Relaxed structures from a DFT study of Al on Si's site at the Si core of the Lomer edge dislocation in SiC (F-43m)

They can include metastable forms and reference structures, such as a clean host or a free molecule. Learned potentials proposed many of the starting structures, and made any amorphous part.

The defect in the dipole's cell (AlC280Si279, charge -1), relaxed in r2SCAN:
560
Lattice="15.3561 -15.482 -1.5404 15.3562 15.482 1.5401 0 0 12.3218" pbc="T T T"
Si 15.321 -13.816 -0.001
C 13.914 -12.654 0
C 16.966 -12.726 -0.001
Si 15.747 -9.396 -0.002
Si 18.814 -9.447 -0.014
Si 12.737 -9.32 0
Si 9.729 -9.208 0
C 20.434 -8.357 -0.002
C 14.272 -8.263 0.001
C 17.304 -8.29 0.009
C 8.187 -8.197 0
C 11.269 -8.208 0
Si 6.649 -5.162 0
Si 9.726 -5.162 0
Si 12.733 -5.071 0
Si 15.729 -4.987 0.001
Si 18.82 -4.951 0
Si 21.967 -4.882 0
Si 25.125 -4.878 0.001
C 8.188 -4.18 0
C 5.178 -4.062 0
C 11.195 -4.058 0
C 14.161 -3.904 0.001
C 17.213 -3.859 0
C 20.339 -3.79 0
C 26.751 -3.788 0
C 23.545 -3.691 0
Si 7.032 -1.038 0
Si 9.332 -1.035 0.001
Si 4.17 -0.676 0
Si 12.19 -0.672 0
Si 1.131 -0.577 0
Si 15.246 -0.582 0
Si 18.353 -0.516 0
Si 28.738 -0.512 0
Si 21.549 -0.366 0
Si 25.541 -0.364 0
C 15.066 -14.907 1.54
Si 14.076 -11.564 1.539
Si 17.126 -11.633 1.536
C 18.756 -10.561 1.54
C 15.663 -10.489 1.54
C 12.677 -10.375 1.54
Si 8.188 -7.184 1.54
Si 11.273 -7.187 1.54
Si 14.286 -7.195 1.54
Si 17.321 -7.19 1.541
Si 20.435 -7.212 1.535
Si 23.549 -7.205 1.541
C 6.641 -6.179 1.54
C 9.734 -6.178 1.54
C 12.776 -6.117 1.541
C 15.783 -6.076 1.543
C 18.867 -6.074 1.541
C 21.989 -6.035 1.541
Si 8.187 -3.175 1.54
Si 5.249 -3.017 1.54
Si 11.122 -3.014 1.54
Si 14.037 -2.819 1.541
Si 17.094 -2.759 1.54
Si 20.255 -2.668 1.54
Si 26.836 -2.664 1.541
Si 23.546 -2.538 1.54
C 6.771 -2.054 1.54
C 9.602 -2.049 1.54
C 3.927 -1.763 1.541
C 12.443 -1.756 1.54
C 15.462 -1.669 1.54
C 18.557 -1.611 1.54
C 28.53 -1.61 1.54
C 21.77 -1.48 1.54
C 25.318 -1.479 1.541
Si 10.127 1.444 1.54
Si 13.323 1.6 1.54
Si 16.415 1.662 1.54
Si 19.437 1.757 1.54
Si 27.651 1.759 1.54
Si 22.255 2.084 1.54
Si 24.833 2.085 1.54
C 8.205 2.415 1.538
C 11.597 2.655 1.54
C 14.763 2.757 1.54
C 17.815 2.829 1.54
C 20.701 3.047 1.54
C 26.385 3.047 1.54
C 23.543 3.321 1.54
Si 6.641 5.94 1.527
Si 9.76 5.95 1.539
Si 12.906 6.04 1.54
Si 15.985 6.085 1.54
Si 18.994 6.162 1.54
Si 22.003 6.274 1.54
C 8.201 7.125 1.548
C 11.307 7.134 1.541
C 14.421 7.178 1.541
C 17.456 7.216 1.54
C 20.461 7.273 1.54
Si 18.996 10.41 1.54
Si 12.914 10.536 1.541
Si 16.001 10.494 1.54
C 14.518 11.622 1.54
C 17.567 11.574 1.54
Si 6.193 1.425 1.551
Si 3.058 1.602 1.55
C 4.746 2.596 1.607
Si 15.317 -13.82 3.08
C 13.916 -12.653 3.081
C 16.967 -12.727 3.08
Si 15.749 -9.398 3.079
Si 18.827 -9.447 3.076
Si 12.739 -9.32 3.08
Si 9.73 -9.209 3.08
C 20.432 -8.355 3.08
C 14.276 -8.264 3.081
C 17.312 -8.303 3.081
C 8.188 -8.197 3.08
C 11.271 -8.209 3.08
Si 6.649 -5.163 3.08
Si 9.726 -5.163 3.08
Si 12.733 -5.071 3.081
Si 15.729 -4.986 3.082
Si 18.821 -4.951 3.08
Si 21.966 -4.883 3.08
Si 25.124 -4.878 3.082
C 8.188 -4.18 3.08
C 5.178 -4.063 3.08
C 11.196 -4.058 3.081
C 14.161 -3.903 3.081
C 17.214 -3.859 3.081
C 20.339 -3.79 3.081
C 26.751 -3.788 3.081
C 23.545 -3.692 3.081
Si 7.037 -1.05 3.085
Si 9.335 -1.039 3.082
Si 4.172 -0.681 3.084
Si 12.192 -0.673 3.08
Si 1.127 -0.583 3.083
Si 15.246 -0.582 3.081
Si 18.353 -0.516 3.081
Si 28.737 -0.513 3.08
Si 21.549 -0.365 3.081
Si 25.541 -0.364 3.081
C 5.896 0.354 3.092
C 10.474 0.378 3.08
C 2.786 0.502 3.086
C 13.574 0.516 3.08
C 16.663 0.576 3.081
C 19.76 0.673 3.081
C 27.327 0.673 3.081
C 22.725 1.068 3.081
C 24.363 1.068 3.081
Si 8.185 3.576 3.076
Si 4.895 3.738 3.076
Si 11.466 3.762 3.079
Si 14.607 3.85 3.08
Si 17.657 3.917 3.081
Si 20.609 4.099 3.08
Si 26.48 4.099 3.08
Si 23.544 4.286 3.08
C 6.595 4.776 3.077
C 9.782 4.787 3.081
C 12.973 4.922 3.081
C 16.067 4.991 3.081
C 19.054 5.106 3.081
C 22.013 5.268 3.08
C 25.074 5.268 3.08
Si 11.299 8.281 3.081
Si 14.408 8.29 3.081
Si 17.444 8.285 3.08
Si 20.459 8.295 3.08
C 12.867 9.409 3.081
C 15.945 9.399 3.081
C 18.954 9.362 3.08
C 9.748 9.452 3.083
Si 14.638 12.726 3.08
Si 17.69 12.661 3.081
C 16.266 13.811 3.08
C 15.067 -14.907 4.621
Si 14.076 -11.565 4.621
Si 17.125 -11.634 4.621
C 18.759 -10.561 4.621
C 15.664 -10.49 4.621
C 12.678 -10.375 4.621
Si 8.188 -7.184 4.62
Si 11.274 -7.188 4.621
Si 14.288 -7.196 4.621
Si 17.325 -7.194 4.621
Si 20.435 -7.21 4.621
Si 23.543 -7.211 4.621
C 6.641 -6.179 4.62
C 9.735 -6.179 4.62
C 12.777 -6.118 4.621
C 15.786 -6.08 4.621
C 18.867 -6.075 4.621
C 21.988 -6.036 4.621
Si 8.189 -3.179 4.622
Si 5.249 -3.022 4.622
Si 11.123 -3.016 4.621
Si 14.037 -2.819 4.621
Si 17.095 -2.758 4.621
Si 20.256 -2.668 4.621
Si 26.835 -2.664 4.621
Si 23.545 -2.537 4.621
C 6.773 -2.061 4.624
C 9.603 -2.051 4.622
C 3.928 -1.767 4.623
C 12.443 -1.756 4.621
C 15.463 -1.669 4.621
C 18.558 -1.611 4.621
C 28.53 -1.611 4.621
C 21.77 -1.48 4.621
C 25.318 -1.479 4.621
Si 6.224 1.428 4.622
Si 10.133 1.437 4.62
Si 3.047 1.593 4.621
Si 13.323 1.599 4.621
Si 16.415 1.662 4.621
Si 19.437 1.758 4.621
Si 27.651 1.758 4.62
Si 22.255 2.085 4.621
Si 24.833 2.085 4.621
C 8.193 2.408 4.621
C 4.777 2.652 4.633
C 11.594 2.655 4.621
C 14.762 2.757 4.621
C 17.814 2.829 4.621
C 20.701 3.047 4.621
C 26.386 3.047 4.621
C 23.543 3.321 4.621
Si 6.62 5.937 4.615
Si 9.752 5.946 4.62
Si 12.902 6.04 4.621
Si 15.983 6.084 4.621
Si 18.994 6.162 4.621
Si 22.003 6.274 4.621
C 8.188 7.111 4.62
C 11.301 7.131 4.621
C 14.418 7.177 4.621
C 17.455 7.216 4.62
C 20.461 7.273 4.621
Si 18.996 10.409 4.62
Si 12.913 10.535 4.621
Si 16 10.493 4.621
C 14.517 11.622 4.621
C 17.567 11.573 4.621
Si 15.316 -13.82 6.162
C 13.916 -12.653 6.161
C 16.967 -12.726 6.161
Si 15.749 -9.398 6.162
Si 18.827 -9.447 6.166
Si 12.739 -9.32 6.161
Si 9.73 -9.208 6.161
C 20.432 -8.355 6.162
C 14.276 -8.264 6.161
C 17.312 -8.303 6.161
C 8.188 -8.197 6.161
C 11.271 -8.209 6.161
Si 6.65 -5.164 6.161
Si 9.728 -5.165 6.161
Si 12.734 -5.071 6.161
Si 15.729 -4.986 6.16
Si 18.821 -4.951 6.162
Si 21.966 -4.883 6.162
Si 25.124 -4.878 6.16
C 8.19 -4.184 6.161
C 5.178 -4.066 6.161
C 11.197 -4.059 6.161
C 14.162 -3.903 6.16
C 17.214 -3.859 6.161
C 20.339 -3.79 6.161
C 26.751 -3.788 6.16
C 23.544 -3.692 6.161
Si 7.035 -1.046 6.161
Si 9.335 -1.04 6.162
Si 4.174 -0.682 6.161
Si 12.193 -0.675 6.161
Si 1.125 -0.585 6.161
Si 15.247 -0.582 6.161
Si 18.353 -0.516 6.161
Si 28.736 -0.514 6.161
Si 21.55 -0.365 6.161
Si 25.54 -0.364 6.161
C 5.894 0.367 6.161
C 10.475 0.377 6.161
C 2.795 0.509 6.161
C 13.574 0.516 6.161
C 16.663 0.576 6.161
C 19.76 0.673 6.161
C 27.327 0.673 6.161
C 22.725 1.068 6.161
C 24.363 1.068 6.161
Si 8.186 3.575 6.161
Si 4.905 3.755 6.161
Si 11.465 3.761 6.161
Si 14.606 3.85 6.161
Si 17.657 3.917 6.161
Si 20.609 4.099 6.161
Si 26.48 4.099 6.161
Si 23.544 4.286 6.161
C 6.596 4.781 6.161
C 9.78 4.785 6.161
C 12.971 4.921 6.161
C 16.067 4.992 6.161
C 19.054 5.106 6.161
C 22.014 5.268 6.161
C 25.074 5.268 6.161
Si 11.297 8.279 6.161
Si 14.406 8.289 6.161
Si 17.444 8.285 6.161
Si 20.459 8.294 6.161
C 9.744 9.448 6.161
C 12.865 9.408 6.161
C 15.944 9.398 6.161
C 18.953 9.361 6.16
Si 14.637 12.724 6.162
Si 17.689 12.658 6.162
C 16.264 13.807 6.162
C 15.066 -14.907 7.702
Si 14.076 -11.564 7.703
Si 17.125 -11.633 7.706
C 18.756 -10.561 7.702
C 15.663 -10.489 7.702
C 12.677 -10.375 7.701
Si 8.188 -7.184 7.702
Si 11.273 -7.188 7.702
Si 14.287 -7.195 7.701
Si 17.321 -7.19 7.7
Si 20.435 -7.212 7.707
Si 23.549 -7.205 7.701
C 6.641 -6.179 7.702
C 9.735 -6.179 7.702
C 12.776 -6.117 7.701
C 15.783 -6.076 7.698
C 18.867 -6.074 7.701
C 21.99 -6.035 7.701
Si 8.189 -3.18 7.7
Si 5.249 -3.022 7.7
Si 11.123 -3.016 7.701
Si 14.037 -2.82 7.701
Si 17.094 -2.759 7.701
Si 20.255 -2.668 7.701
Si 26.835 -2.665 7.701
Si 23.546 -2.538 7.701
C 6.773 -2.061 7.697
C 9.603 -2.051 7.701
C 3.928 -1.767 7.699
C 12.443 -1.757 7.702
C 15.462 -1.669 7.701
C 18.558 -1.611 7.701
C 28.53 -1.611 7.701
C 21.77 -1.48 7.701
C 25.318 -1.479 7.701
Si 6.224 1.428 7.701
Si 10.133 1.437 7.702
Si 3.046 1.593 7.702
Si 13.323 1.599 7.702
Si 16.415 1.662 7.701
Si 19.437 1.758 7.701
Si 27.651 1.758 7.702
Si 22.255 2.085 7.701
Si 24.833 2.085 7.701
C 8.193 2.408 7.701
C 4.777 2.652 7.689
C 11.594 2.655 7.702
C 14.762 2.757 7.701
C 17.814 2.829 7.701
C 20.701 3.047 7.701
C 26.386 3.047 7.701
C 23.543 3.321 7.701
Si 6.62 5.937 7.707
Si 9.752 5.946 7.702
Si 12.902 6.04 7.702
Si 15.983 6.084 7.701
Si 18.994 6.162 7.701
Si 22.003 6.274 7.701
C 8.188 7.111 7.702
C 11.301 7.131 7.701
C 14.418 7.177 7.701
C 17.455 7.216 7.701
C 20.461 7.273 7.701
Si 18.996 10.407 7.701
Si 12.912 10.534 7.701
Si 15.999 10.492 7.701
C 14.516 11.621 7.701
C 17.566 11.571 7.701
Si 15.321 -13.816 9.243
C 13.914 -12.654 9.242
C 16.966 -12.725 9.242
Si 15.747 -9.396 9.244
Si 12.737 -9.32 9.242
Si 9.729 -9.208 9.242
C 20.434 -8.357 9.244
C 14.272 -8.263 9.241
C 17.304 -8.291 9.233
C 8.187 -8.197 9.242
C 11.269 -8.208 9.242
Si 6.649 -5.163 9.242
Si 9.726 -5.163 9.242
Si 12.733 -5.071 9.242
Si 15.729 -4.988 9.241
Si 18.82 -4.952 9.242
Si 21.967 -4.882 9.242
Si 25.125 -4.878 9.241
C 8.188 -4.18 9.242
C 5.178 -4.063 9.242
C 11.195 -4.058 9.242
C 14.161 -3.904 9.241
C 17.213 -3.859 9.241
C 20.339 -3.79 9.241
C 26.751 -3.788 9.241
C 23.545 -3.691 9.241
Si 7.036 -1.05 9.236
Si 9.334 -1.039 9.241
Si 4.172 -0.681 9.238
Si 12.192 -0.674 9.242
Si 1.127 -0.583 9.239
Si 15.246 -0.582 9.242
Si 18.353 -0.516 9.241
Si 28.737 -0.513 9.242
Si 21.549 -0.366 9.241
Si 25.541 -0.364 9.241
C 5.896 0.354 9.229
C 10.474 0.378 9.243
C 2.786 0.503 9.237
C 13.574 0.516 9.242
C 16.662 0.576 9.242
C 19.759 0.673 9.241
C 27.327 0.673 9.241
C 22.724 1.068 9.241
C 24.363 1.068 9.241
Si 8.185 3.576 9.246
Si 4.895 3.738 9.246
Si 11.466 3.762 9.243
Si 14.607 3.85 9.242
Si 17.657 3.917 9.242
Si 20.609 4.099 9.241
Si 26.48 4.099 9.242
Si 23.544 4.286 9.242
C 6.596 4.777 9.245
C 9.782 4.787 9.242
C 12.973 4.922 9.242
C 16.067 4.992 9.242
C 19.054 5.106 9.242
C 22.013 5.268 9.242
C 25.074 5.268 9.242
Si 11.299 8.281 9.241
Si 14.407 8.289 9.242
Si 17.444 8.285 9.242
Si 20.459 8.294 9.242
C 12.867 9.409 9.241
C 15.944 9.398 9.241
C 18.954 9.361 9.242
C 9.748 9.452 9.239
Si 14.637 12.723 9.241
Si 17.689 12.658 9.241
C 16.264 13.807 9.24
Si 18.815 -9.447 9.255
C 4.746 2.597 10.715
C 15.066 -14.906 10.782
Si 14.071 -11.562 10.782
Si 17.129 -11.614 10.782
C 15.646 -10.491 10.782
C 18.687 -10.511 10.782
C 12.67 -10.375 10.782
Si 8.188 -7.184 10.782
Si 11.272 -7.187 10.782
Si 14.286 -7.195 10.782
Si 17.321 -7.193 10.782
Si 20.436 -7.212 10.782
Si 23.549 -7.207 10.782
C 6.641 -6.178 10.782
C 9.734 -6.178 10.782
C 12.775 -6.117 10.782
C 15.783 -6.078 10.782
C 18.866 -6.074 10.782
C 21.99 -6.034 10.782
Si 8.187 -3.175 10.782
Si 5.249 -3.017 10.782
Si 11.122 -3.014 10.782
Si 14.037 -2.819 10.782
Si 17.094 -2.759 10.782
Si 20.255 -2.668 10.782
Si 26.836 -2.664 10.782
Si 23.546 -2.538 10.782
C 6.771 -2.054 10.782
C 9.601 -2.049 10.783
C 3.927 -1.763 10.781
C 12.442 -1.756 10.782
C 15.462 -1.669 10.782
C 18.557 -1.611 10.782
C 28.53 -1.61 10.782
C 21.77 -1.48 10.782
C 25.319 -1.479 10.782
Si 6.193 1.425 10.77
Si 10.127 1.444 10.783
Si 3.058 1.602 10.772
Si 13.323 1.6 10.782
Si 16.415 1.662 10.782
Si 19.437 1.757 10.782
Si 27.651 1.759 10.782
Si 22.255 2.084 10.781
Si 24.833 2.085 10.782
C 8.205 2.415 10.784
C 11.597 2.655 10.782
C 14.763 2.757 10.782
C 17.815 2.829 10.782
C 20.701 3.047 10.782
C 26.385 3.047 10.782
C 23.543 3.321 10.782
Si 6.641 5.94 10.795
Si 9.76 5.95 10.783
Si 12.906 6.04 10.782
Si 15.985 6.084 10.782
Si 18.994 6.162 10.782
Si 22.003 6.274 10.782
C 8.201 7.125 10.774
C 11.307 7.134 10.781
C 14.421 7.178 10.782
C 17.456 7.216 10.782
C 20.461 7.273 10.782
Si 18.996 10.409 10.782
Si 12.914 10.535 10.782
Si 16 10.493 10.782
C 14.518 11.622 10.782
C 17.567 11.573 10.782
C 5.883 0.367 12.322
C 10.474 0.38 12.322
C 2.794 0.515 12.322
C 13.574 0.516 12.322
C 16.662 0.576 12.322
C 19.759 0.673 12.322
C 27.327 0.673 12.322
C 22.724 1.068 12.322
C 24.363 1.068 12.322
Si 8.199 3.601 12.322
Al 4.917 3.764 12.322
Si 11.475 3.766 12.322
Si 14.61 3.851 12.322
Si 17.658 3.917 12.322
Si 20.609 4.099 12.322
Si 26.476 4.099 12.322
Si 23.543 4.286 12.322
C 6.693 4.828 12.322
C 9.809 4.789 12.322
C 12.981 4.922 12.322
C 16.07 4.992 12.322
C 19.055 5.106 12.322
C 22.013 5.268 12.322
C 25.071 5.268 12.322
Si 11.3 8.281 12.322
Si 14.408 8.29 12.322
Si 17.445 8.285 12.322
Si 20.459 8.295 12.322
C 12.868 9.409 12.322
C 15.945 9.399 12.322
C 18.954 9.362 12.322
C 9.749 9.452 12.322
Si 14.639 12.726 12.322
Si 17.69 12.661 12.322
C 16.266 13.811 12.322
